Calculated properties

We ran r2SCAN on the Cs5Cd2Tl11(010) surface [Amm2] (terminated by half a plane of Cs over half a plane of Cs and 2 Tl) and found that its surface energy is 0.26 J/m^2.
When Ag vacancy in Ag2CdGeTe3Se [Cm] is calculated with HSE06, the acceptor level (0/−) above Ev is 0.04 eV and the acceptor level (0/−) below Ec is 0.60 eV.
We ran r2SCAN on a neutral missing molybdenum atom in dimolybdenum nitride (Mo2N) [P6_3/mmc] (Mo-rich conditions) and found that its formation enthalpy is 2.36 eV.
When the Sc5SeS5(001) surface [C2/m] (terminated by S over Sc, S and Sc) is calculated with r2SCAN, the work function is 4.74 eV.
When the Zr5Sn3P(10-11) surface [P6_3/mcm] (terminated by half a plane of Zr2P over ZrSn) is calculated with r2SCAN, the displacement of surface zirconium atoms away from the middle of the slab is -0.32 Å and the displacement of surface phosphorus atoms away from the middle of the slab is 0.33 Å.
We ran HSE06 on the complex formed by a substitutional fluorine impurity at the oxygen site and a substitutional strontium impurity at the lanthanum site in hexagonal lanthanum sesquioxide [P-3m1] and found that its binding energy of the complex for (F_{O}–Sr_{La})[+] from F_{O}[+] + Sr_{La}[0] (positive means attraction) is 0.10 eV, its binding energy of the complex for (F_{O}–Sr_{La})[0] from F_{O}[+] + Sr_{La}[−] (positive means attraction) is 0.22 eV and its binding energy of the complex for (F_{O}–Sr_{La})[2−] from F_{O}[−] + Sr_{La}[−] (positive means attraction) is -0.03 eV.
We ran r2SCAN on the Nb4WMo3(001) surface [P4/mmm] (terminated by Mo over Nb, Mo, Nb and Mo and, on the other side, terminated by Nb over W) and found that its mean surface excess energy per unit area is 3.41 J/m^2 and its mean direction-averaged surface stress (tensile positive) is 1.9 N/m.
When a disordered solid solution of V2.25Mo0.75B2 [P4/mbm] is calculated with r2SCAN, the E_form is -0.73 eV per atom.